According to r2SCAN, Mg4Cu5Zn (P4/mmm, #123) has an ωp of 8.05 eV, a root mean square (RMS) electron velocity on the Fermi surface of 11.6 ×10⁵ m/s, a ρλ of 9.10 ×10⁻¹⁶ Ω m², a lowest plasma frequency ωp of 7.45 eV, a maximum plasma frequency of 8.34 eV and a resistivity–mean free path product along the best axis of 8.41 ×10⁻¹⁶ Ω m². At the r2SCAN level, NiAuGa (Cmcm, #63) shows an elastic stiffness constant C44 of 47.4 GPa, an elastic stiffness constant C55 of 66.8 GPa and an elastic stiffness constant C66 of 37.9 GPa. According to r2SCAN, Ag6Zn2Ga3 (R-3m, #166) has a 4p orbital population per Ga atom (occupied states) of 2.2 and an occupied Ga 4p band centre relative to EF of -4.02 eV. According to r²SCAN shifted to the HSE06 gap, dimagnesium iron hexahydride (Fm-3m, #225) has a threshold energy for direct absorption of 10 per micrometer of 5.47 eV, an absorption coefficient at 589 nm from direct transitions of 0.00 per μm and a photovoltaic efficiency limit of a 0.5 μm film from direct optical transitions of 0.0 %.